Calculated properties

compound, space group, theory, energy of formation [eV/atom]
Au12Zn6In, "R-3, no. 148", r2SCAN, -0.17